First-principles data

PdRe3Ti4 in #123
functional: r2SCAN meta-GGA
calculated density: 11.79 g/cm^3
cohesive energy (E_coh): 6.22 eV atom⁻¹
density of states at the Fermi level: 0.576 per eV per atom

CaHfTe6Y2 in #12
functional: r²SCAN+rVV10
calculated density: 5.79 g/cm^3
energy relative to competing phases: 43 meV/atom
cohesive energy (E_coh): 4.74 eV atom⁻¹

Cd9Hg2 in #187
functional: r²SCAN+rVV10
calculated density: 9.70 g/cm^3
energy relative to competing phases: 18 meV/atom
cohesive energy (E_coh): 1.21 eV atom⁻¹
density of states at the Fermi level: 0.24 per eV per atom

LiMg3Ga3Te8 in Pc
functional: r2SCAN meta-GGA
calculated density: 4.48 g/cm^3
energy relative to competing phases: 12 meV/atom
cohesive energy (E_coh): 2.97 eV atom⁻¹

C3HfNb3 in #214
functional: r2SCAN meta-GGA
calculated density: 9.00 g/cm^3
energy relative to competing phases: 32 meV/atom
cohesive energy (E_coh): 7.67 eV atom⁻¹
density of states at the Fermi level: 0.41 per eV per atom

B2O4Zn in #148
functional: r2SCAN meta-GGA
calculated density: 4.25 g/cm^3
energy relative to competing phases: 85 meV/atom
cohesive energy (E_coh): 5.87 eV atom⁻¹
lab value: B2O4Zn (phase not stated): density 4.2 g/cm³ (single crystal)

Mn2S10Ta5 in #20
functional: r²SCAN+rVV10
calculated density: 7.33 g/cm^3
energy relative to competing phases: -12 meV/atom
cohesive energy (E_coh): 5.95 eV atom⁻¹
density of states at the Fermi level: 0.22 per eV per atom

Cs2LiS4Ta in #5
functional: r2SCAN meta-GGA
calculated density: 3.69 g/cm^3
cohesive energy (E_coh): 4.35 eV atom⁻¹

Cs2FeO4 in Pnma
functional: r²SCAN+U
calculated density: 4.36 g/cm^3
energy relative to competing phases: 40 meV/atom

CdGeIn2N4 in #111
functional: r²SCAN+rVV10
calculated density: 6.89 g/cm^3
energy relative to competing phases: 71 meV/atom
cohesive energy (E_coh): 3.82 eV atom⁻¹

Se6Sn5 in #12
functional: r²SCAN+rVV10
calculated density: 5.96 g/cm^3
energy relative to competing phases: 46 meV/atom
cohesive energy (E_coh): 3.47 eV atom⁻¹
density of states at the Fermi level: 0.33 per eV per atom

O17Re4Zn3 in #164
functional: r2SCAN meta-GGA
calculated density: 4.42 g/cm^3
energy relative to competing phases: 80 meV/atom
cohesive energy (E_coh): 5.11 eV atom⁻¹

B30CoNb14 in #191
functional: r2SCAN meta-GGA
calculated density: 6.78 g/cm^3
energy relative to competing phases: 30 meV/atom
cohesive energy (E_coh): 6.93 eV atom⁻¹
density of states at the Fermi level: 0.28 per eV per atom

N6Nb7Pt2 in #160
functional: r2SCAN meta-GGA
calculated density: 10.42 g/cm^3
energy relative to competing phases: 84 meV/atom
cohesive energy (E_coh): 6.80 eV atom⁻¹
density of states at the Fermi level: 0.21 per eV per atom

CSc2Se in #166
functional: r2SCAN meta-GGA
calculated density: 4.60 g/cm^3
energy relative to competing phases: 7 meV/atom
cohesive energy (E_coh): 5.93 eV atom⁻¹
density of states at the Fermi level: 0.05 per eV per atom

PdRhTe2 in #164
functional: r²SCAN+rVV10
calculated density: 9.33 g/cm^3
energy relative to competing phases: 51 meV/atom
cohesive energy (E_coh): 4.19 eV atom⁻¹
density of states at the Fermi level: 0.53 per eV per atom

CuTe in #12, spin polarization neglected
functional: r2SCAN meta-GGA
calculated density: 6.52 g/cm^3
cohesive energy (E_coh): 3.16 eV atom⁻¹
density of states at the Fermi level: 0.409 per eV per atom
lab value: CuTe (Pmmn): density 7.1 g/cm³, cohesive energy 578 kJ/mol (heats of formation)

BaAuSb in P63/mmc
functional: r2SCAN meta-GGA
calculated density: 8.06 g/cm^3
energy relative to competing phases: -127 meV/atom
cohesive energy (E_coh): 3.75 eV atom⁻¹
density of states at the Fermi level: 0.03 per eV per atom

GaN3Zr4 in #194
functional: r2SCAN meta-GGA
calculated density: 7.03 g/cm^3
energy relative to competing phases: 33 meV/atom
cohesive energy (E_coh): 6.61 eV atom⁻¹
density of states at the Fermi level: 0.24 per eV per atom

CaN4Y4 in #10
functional: r2SCAN meta-GGA
calculated density: 4.94 g/cm^3
energy relative to competing phases: 120 meV/atom
cohesive energy (E_coh): 5.81 eV atom⁻¹
density of states at the Fermi level: 0.21 per eV per atom

LiFeVO4 in Imma
functional: r²SCAN+U
calculated density: 4.10 g/cm^3
energy relative to competing phases: 10 meV/atom

BeAl2O4 in Fd-3m
functional: DFT (PBEsol)
calculated density: 3.69 g/cm^3
energy relative to competing phases: 51 meV/atom
lab value: BeAl2O4 (chrysoberyl, Pnma): density 3.72 g/cm³ (yellow gem)

Ti20C16N3 in P4/m, no spin
functional: r2SCAN meta-GGA
calculated density: 4.93 g/cm^3
cohesive energy (E_coh): 7.05 eV atom⁻¹
density of states at the Fermi level: 0.209 per eV per atom

SrGeO3 in Ia-3
functional: DFT (PBEsol)
calculated density: 5.24 g/cm^3
energy relative to competing phases: 93 meV/atom
lab value: SrGeO3 (triclinic, P-1): density 4.47 g/cm³ (direct density measurement)